interstitial F at the (112)[1-10] symmetric tilt grain boundary in C11b MoSi2, one solute atom per 0.82 nm²
functional: RPBE
remark: not checked against measurements
lowest segregation energy relative to an interstitial site in bulk MoSi$_{2}$ (negative = favored): -3.17 eV

HZO (Pc, #7), C substitutional on O next to a H interstitial, polar orthorhombic phase, Hf and Zr in alternate (001) planes, charge -3, at a 4-fold site of O, C1 symmetry, local vibrational mode: the 2nd highest of 4
functional: DFT-r2SCAN
remark: the structure may be metastable in r2SCAN
harmonic vibrational frequency: 1279 cm-1
ω$_{harm}$ (defect H → D): 928 cm-1

monoclinic (P21/c) Hf0.5Zr0.5O2 with Al on 6.25% of the cation sites and compensating vacancies on 1.56% of the O sites, clamped to the polar phase's (001) plane at -1% biaxial strain, in its own lowest orientation, one quasi-random Hf15Zr15Al2O63 cell
functional: r2SCAN+rVV10
remark: not checked against measurements
orientationally averaged static dielectric constant, clamped cell: 17.9
clamped out-of-plane static dielectric constant with the long axis normal to the film and the 2-fold axis in-plane: 15.5
mean optical dielectric constant: 4.65
lowest principal clamped static permittivity ε^S: 15.0
intermediate principal static κ at fixed strain: 18.8
highest principal component of the static clamped-strain permittivity: 19.8

the gas-phase reaction AlH2(NMe2) → AlH2 + NMe2
functional: a collision-limit estimate on ωB97M-V//PBE0-D3(BJ)
remark: not checked against measurements
upper bound on log10(k∞/s⁻¹) at 200 °C: -25.4
upper bound on log10(k∞/s⁻¹) at 300 °C: -17.7
upper bound on log10(k∞/s⁻¹) at 400 °C: -12.3

pseudomorphic Rh on Zr(0001)
functional: DFT-PBEsol
remark: the same calculation in r2SCAN+rVV10 missed its lab check on wetting
energy change per atom on transferring metal from its unstrained bulk to monolayer 1 (negative when it wets): -0.58 eV
film growth energy per atom for monolayer 2, referenced to the relaxed bulk metal: 1.51 eV
film growth energy per atom for monolayer 3, referenced to the relaxed bulk metal: 0.49 eV
Δγ = (E$_{ML}$/sub − E$_{sub}$ − N E$_{bulk}$)/A: -1.05 J m-2
per-atom atomization energy of the first adsorbed monolayer, to free atoms and the bare substrate: 7.25 eV
overlayer-to-subsurface energy difference per atom, E$_{sub}$ − E$_{surf}$, for the first ML capped by one substrate layer: -0.23 eV

polar orthorhombic (Pca21) ZrO2 with Ge on 6.25% of the cation sites, clamped to the polar phase's (001) plane at +1% biaxial strain, in its own lowest orientation, one quasi-random Zr30Ge2O64 cell
functional: DFT (LDA)
remark: not checked against measurements
shortest edge length of the pseudo-cubic unit cell: 4.968 Å
middle pseudocubic lattice parameter: 5.048 Å
longest pseudocubic lattice parameter: 5.280 Å

gaseous As(NMe2)⁺, doublet, cation of: (dimethylamido)arsenic
functional: ωB97X-D3(BJ)
As–N distance: 1.721 Å

nickel disilicide, close-packed ledge of type A, with a fourfold microfacet, on (111)-oriented surfaces, fluorite structure, unreconstructed, Si-Ni-Si trilayer-terminated terraces, single-layer step, vicinal (113) surface, terrace width 5.5 Å, most stable edge termination in PBEsol at mid-range chemical potentials, lowest-coordinated atom 5-fold Si, stoichiometric
functional: r2SCAN+rVV10 on rescaled PBEsol geometries
remark: this method missed its lab check
energy to form one repeat length of step edge: 644 meV
step energy per unit length: 169.3 meV/Å

silver cluster (n = 2) on a bare TiN(111) substrate with an titanium-terminated surface, lowest-energy structure found, unreacted with the surface
functional: DFT-PBEsol
remark: the same calculation in r2SCAN+rVV10 missed its lab check; the program warned about an electronic state; the slab's magnetism may be an artefact
E$_{b}$/n relative to isolated adatoms (positive = attractive): 0.07 eV
energy to remove one atom from the cluster as an isolated adatom: 0.14 eV
energy per atom above the bulk-metal reference: -0.25 eV
average binding energy per atom of the supported cluster, free-atom reference (positive = bound): 3.34 eV

clean (110) surface of molybdenum, reaction Mo(NtBu)2(NMe2)2 → Mo(NtBu)(NMe2)2* + NtBu* (Mo(NtBu)2(NMe2)2 = bis(tert-butylimido)bis(dimethylamido)molybdenum) at a full inhibitor layer of acetic acid (bound by AcOH → C2H3O* + O* + ½ H2; 3.9 per nm²), cell footprint 1.54 nm²
functional: r2SCAN+rVV10
remark: an unconfirmed saddle; the inhibitors move aside, over an unknown barrier
reacting Mo-N distance at the transition state (shorter of two): 2.43 Å
reacting Mo-N distance at the transition state (longer of two): 2.73 Å

Cl interstitial in amorphous InGaZnO$_{4}$, where the charge -1 state is a chloride ion with Cl bound to one In at 2.64 Å and one Zn at 2.64 Å, Fermi energy at the conduction band edge, relative to half a Cl$_{2}$ molecule
functional: HSE06 (relaxed in HSE06)
remark: a learned potential made the glass; not checked against measurements; one site in one model
E$_{form}$, charge state -1: -1.53 eV

surface decomposition of SiCl2CH2CHCH2* to SiClCH2CHCH2* + Cl* on the Si termination of CoSi2(111)
functional: RPBE//rev-vdW-DF2
barrier height from the adsorbed reactant to the transition state: 0.44 eV

the reaction CH3C(C)C(CH2)CH3* → CH3C(C)C(CH)CH3* + H* on Ru(0001)
functional: harmonic transition-state theory on r2SCAN+rVV10//rev-vdW-DF2
remark: the same calculation in rev-vdW-DF2 missed its lab check on barriers
log10(k$_{1}$/s⁻¹), forward step, T = 200 °C: 12.5
log10(k$_{1}$/s⁻¹), forward step, T = 300 °C: 12.6
log10(k$_{1}$/s⁻¹), forward step, T = 400 °C: 12.7
log10 of the site-normalized backward rate constant in s⁻¹ at unit coverages, 300 °C: 5.9

bare amorphous Al2O3, surface Al atom (bonded to 3 O, and to Cl of the adsorbate; 0.2 Å below the adsorbate-free surface's top heavy atom) beside reacted HfCl4 (split into Cl3Hf (on Al and O) and Cl (on Al)), coverage 0.90 per nm²
functional: r2SCAN+rVV10
remark: one small patch, and a learned potential made the glass; other products may be lower
shortest Al–O bond length: 1.67 Å
maximum bond distance r$_{max}$(Al–O): 1.78 Å
aluminum–chlorine bond distance to the adsorbate: 2.30 Å

gaseous Ge(OEt)4⁻, doublet, anion of: tetraethoxygermane
functional: ωB97X-D3(BJ)
remark: the ion is at best metastable
min. Ge-O distance (centre to ligand): 1.831 Å
largest Ge–O separation between centre and ligand: 1.920 Å
smallest oxygen–germanium–oxygen angle: 91 °
maximum bond angle θ(O-Ge-O): 170 °

beryllium- and hafnium-codoped wurtzite AlN, with 12.5% and 12.5% of cation sites occupied, respectively, fully relaxed, single Al$_{36}$Be$_{6}$Hf$_{6}$N$_{48}$ SQS
functional: r2SCAN+rVV10
effective coordination number around N: 3.9
average length of bonds to N: 1.898 Å

freestanding ZrO$_{2}$ membrane with (001) faces and 6 cation layers, derived from the polar oIII polymorph (Pca2_1), c as polar axis, N and F replacing O on the (+) and (−) surfaces respectively, 1 each per 27 Å² cell
functional: r2SCAN+rVV10
remark: not checked against measurements
avg. F bond length (F CN = 2, negative polar face): 2.15 Å
mean Bader charge q$_{B}$ of fluorine with 2 cation neighbours at the negatively polarised face: -0.77 e
avg. O bond length (O CN = 2, negative polar face): 1.99 Å
mean Bader charge q$_{B}$ of oxygen with 2 cation neighbours at the negatively polarised face: -1.20 e
avg. O bond length (O CN = 3, negative polar face): 2.18 Å
mean Bader charge q$_{B}$ of oxygen with 3 cation neighbours at the negatively polarised face: -1.35 e

tantalum mononitride (P$\bar{6}$m2, #187), Ni diffusion via vacancies, substitutional on the Ta site, paired with V_Ta
functional: DFT-r2SCAN
q$_{Bader}$(Ni) at the transition state: 0.56 e
transition-state nickel magnetic moment: 0.88 μ_B
relaxation volume at the saddle point: -3.3 Å3
shortest Ni-N interatomic distance at the saddle point: 2.16 Å
shortest Ni-Ta interatomic distance at the saddle point: 2.65 Å

zinc-blende aluminum arsenide, N substitutional on As
functional: DFT-HSE06
single stable charge state of the dopant: 0.00 e

elementary step CH$_{3}$CCHC(CH$_{3}$)O* → CH$_{3}$CCHCCH$_{3}$* + O* at the Co/Si-terminated (100) surface of CoSi
functional: rev-vdW-DF2
remark: this method missed its lab check
barrier height from the adsorbed reactant to the transition state: 0.56 eV

gaseous Zr(CH2tBu)Cl3, name: trichloro(neopentyl)zirconium
functional: binary-encounter-Bethe (BEB) theory on Hartree-Fock orbitals with an ωB97M-V threshold
remark: not checked against measurements; Hartree-Fock's electronic state may differ from DFT's
total electron ionization cross section at 10 eV: 0.0530 Å²
total electron ionization cross section at 12 eV: 0.335 Å²
total electron ionization cross section at 15 eV: 2.31 Å²
total electron ionization cross section at 20 eV: 8.32 Å²
total electron ionization cross section at 30 eV: 16.7 Å²
total electron ionization cross section at 50 eV: 23.8 Å²

the gas-phase dissociation RuO(OH) → Ru(OH) + O
functional: CCSD(T)//ωB97X-D3(BJ)
remark: not checked against measurements; some of this molecule's thresholds have a large triples correction; a ground state's spin is unsure
bond strength (BDE, 0 K): 5.55 eV

Si0.5Ge0.5(100), with OH on each dimer's Si and H on its Ge, on alternate sides of the row, reaction aniline → NHPh* + H* (by N-H scission, opening one of the surface's Si-Ge bonds), 1.22 nm² surface unit cell, gas-phase pressure of 10 Pa
functional: transition-state theory on rev-vdW-DF2//r2SCAN+rVV10
remark: this method missed its lab check on sticking probabilities; a higher saddle may lie on the way; one random arrangement of the alloy; the product can fall back, so it assumes a further step that takes 1 s
lg(r$_{net}$ / s⁻¹) per site, competing pathways excluded, T = 150 °C: -5.3
lg(r$_{net}$ / s⁻¹) per site, competing pathways excluded, T = 250 °C: -6.8
lg(r$_{net}$ / s⁻¹) per site, competing pathways excluded, T = 350 °C: -7.9
lg(r$_{net}$ / s⁻¹) per site, competing pathways excluded, T = 450 °C: -8.7

reaction Rh(acac)3(g) + 24 H2O(g) → Rh(s) + 15 CO2(g) + 69/2 H2(g), acac: acetylacetonate
functional: ωB97M(2) with measured sublimation enthalpies
remark: the same calculation in ωB97M-V missed its lab check
reaction enthalpy at 298 K: 10.24 eV

(10$\bar{1}$5)[1$\bar{2}$10] symmetric tilt grain boundary of hcp Hf
functional: DFT-r2SCAN
remark: this method missed its lab check
interfacial energy of the grain boundary: 1.031 J m-2
V$_{exc}$ per unit area: 0.12 Å

Cu self-diffusion along the Σ11 (332)[1-10] symmetric tilt grain boundary in fcc Cu
functional: DFT-PBEsol
remark: the same calculation in r2SCAN missed its lab check
activation energy Q for diffusion parallel to [1$\bar{1}$0], incl. any defect formation: 1.19 eV
activation energy Q for diffusion parallel to [11$\bar{3}$], incl. any defect formation: 1.51 eV
activation energy difference relative to bulk diffusion, along the easiest direction: -0.88 eV

krypton–indium neutral-atom pair in isolation, collision treated classically, repulsive wall only, lowest state found, as a function of relative translational energy
functional: scalar-relativistic r2SCAN
remark: not checked against measurements
momentum transfer cross-section σ$_{mt}$ at a collision energy of 100 eV: 5.10 Å²
momentum transfer cross-section σ$_{mt}$ at a collision energy of 300 eV: 3.15 Å²
momentum transfer cross-section σ$_{mt}$ at a collision energy of 1000 eV: 1.77 Å²
momentum transfer cross-section σ$_{mt}$ at a collision energy of 3000 eV: 0.919 Å²

amorphous In-Ga oxide (In:Ga = 1:1), metal with the most spin at an O vacancy (charge +1)
functional: DFT-r2SCAN
remark: not checked against measurements; a learned potential made the glass; this method's Ga and In couplings were 30 to 70% too small in two measured radicals; the isotropic part lacks core polarization; such forms are almost never the stable ones; some sites may ionize in a larger cell; some sites aren't minima in HSE06
isotropic ⁶⁹Ga hyperfine coupling (mean over 14 sites where that is Ga): 1725 MHz
isotropic ⁶⁹Ga hyperfine coupling (lowest of 14 sites where that is Ga): 728 MHz
isotropic ⁶⁹Ga hyperfine coupling (highest of 14 sites where that is Ga): 3431 MHz
scatter (1σ) of the isotropic ⁶⁹Ga hyperfine coupling (over 14 sites where that is Ga): 764 MHz
isotropic ⁶⁹Ga hyperfine coupling (mean over the 11 sites where it's bonded to 3 O): 1827 MHz
isotropic ⁶⁹Ga hyperfine coupling (mean over the 3 sites where it's bonded to 4 O): 1353 MHz

amorphous SiO2 on β-Ga2O3(-201), O atom (bonded to 2 Si at 1.60 to 1.61 Å with an angle of 139°; 5.6 Å into the amorphous SiO2 from the interface) in a stack
functional: r2SCAN ΔSCF on HSE06 geometries
remark: atoms' shifts narrowly missed their lab check; one small model of the interface; includes this model's interface dipole
O 1s core-electron binding energy (CEBE) minus its mean inside the β-Ga$_{2}$O$_{3}$: 1.47 eV

gaseous Al(EtCp)Me2, name: (ethylcyclopentadienyl)dimethylaluminium
functional: PBE0-D3(BJ)//ωB97X-D3(BJ)
remark: not checked against measurements; the ion is at best metastable
adiabatic EA with rearrangement of the anion: 0.03 eV
VDE of the rearranged anion: 1.15 eV

gas-phase ion-pair formation e⁻ + TaF4(OiPr) → TaF3(OiPr)⁺ + F⁻ + e⁻
functional: PBE0-D3(BJ)//ωB97X-D3(BJ)
remark: not checked against measurements
thermodynamic energy threshold E$_{thr}$ at 0 K: 9.09 eV

aluminum diboride (P6/mmm, #191), cell and coordinates from the r²SCAN meta-GGA
functional: r2SCAN + Boltzmann transport with a constant relaxation time
remark: this method missed its lab check on Hall coefficients for a constant mean free path
ordinary R$_{H}$ (B ∥ a, B → 0, 295 K): -1.35 ×10⁻¹⁰ m³/C
ordinary Hall coefficient R$_{0}$ in the low-field limit (T = 295 K, H ∥ c, negative for electrons): 0.623 ×10⁻¹⁰ m³/C
ordinary Hall coefficient R$_{0}$ in the weak-field limit at 295 K, averaged over directions (negative for electron-like carriers): -0.690 ×10⁻¹⁰ m³/C